DFT results

Formula	Symmetry	Case	Theory	Remark	Result
Cl on O's site in amorphous InGaZnO4 (cooled at 3 K/ps)	-	-	DD-PBE0	a learned potential made the glass; not checked against measurements	standard deviation across sites of the reaction energy ΔE for V_O (q = 0) + ½Cl₂ → filled vacancy (q = +1) at EF = E_CBM 0.58 eV; standard deviation across sites of the reaction energy ΔE for V_O (q = +2) + ½Cl₂ → filled vacancy (q = +1) at EF = E_CBM 0.72 eV
gaseous GaH(NH3)	-	name: amminehydridogallium	binary-encounter-Bethe (BEB) theory on Hartree-Fock orbitals with an ωB97M-V threshold	not checked against measurements	electron collisional ionisation rate coefficient in a Maxwellian plasma with kT_e = 2 eV 1e-15 m³/s; electron collisional ionisation rate coefficient in a Maxwellian plasma with kT_e = 3 eV 4.9e-15 m³/s; electron collisional ionisation rate coefficient in a Maxwellian plasma with kT_e = 5 eV 2e-14 m³/s; electron collisional ionisation rate coefficient in a Maxwellian plasma with kT_e = 10 eV 7.1e-14 m³/s
otherwise clean 2×1-reconstructed Si₀.₇₅Ge₀.₂₅(001)	-	reaction H* + H* → H2(g) (recombinative desorption) at the two atoms of one dimer (Si-H and Si-H), 2.41 nm² slab cell	r2SCAN+rVV10	one random arrangement of the alloy	ΔZPE‡ -0.10 eV; zero-point vibrational energy (ZPVE) correction to the reaction energy for forming the separated products -0.16 eV
indium antimonide InSb	F4̄3m, no. 216	N on Sb's site at the intrinsic stacking fault on (111), q = 0	HSE06 on r2SCAN geometries (VASP)	not checked against measurements; the reference site may not be converged	segregation energy at the site closest to the fault plane (negative = bound) 0.004 eV
layered hexagonal AlN co-doped with 8.33 cat% Mg and 8.33 cat% Zr, held flat	-	zero stress, one Al₄₀Mg₄Zr₄N₄₈ special quasirandom structure (SQS)	r2SCAN+rVV10	-	CN_eff(Al) 4.5; mean bond length around Al 1.952 Å; CN_eff(Mg) 4.9; mean bond length around Mg 2.083 Å; CN_eff(Zr) 4.8; mean bond length around Zr 2.088 Å
the gas-phase abstraction Pt(MeCp)(CH3)3 + CH3 → Pt(cyclo[C(CH2)CHCHCHCH])(CH3)3 + CH4	-	-	ωB97X-D3(BJ)	-	reaction entropy ΔSr (298 K, 1 bar) -13.2 J/(mol K); ZPE correction to ΔH_rxn 4.3 kJ/mol
Si-I	-	(Ge_{Si}–V_{Si}) defect complex, charge -1, spin 3/2, about C3v symmetry, nucleus: Ge with 3 Si at 2.44 Å, part of the defect, 3.43 Å from the atom with the most spin	DD-PBE0 on HSE06 geometries	the ground state is unsure	net unpaired spin inside the atomic Voronoi polyhedron 0.279 electrons
rutile-structured TiO₂ with Ti-site co-substitution of 1 Be and 2 Ta per 8-f.u. supercell	-	lowest in energy of the arrangements tried, relaxed to σij = 0, Cm space group, indexed on the ideal rutile cell with a ≤ b	r2SCAN+rVV10	not checked against measurements; the rutile cell is partly reconstructed	a-axis lattice constant 4.607 Å; unit cell parameter b 4.724 Å; unit-cell dimension c 2.941 Å; formula unit volume Vfu 32.01 Å^3; greatest deviation of any interaxial angle from 90° 0.1 °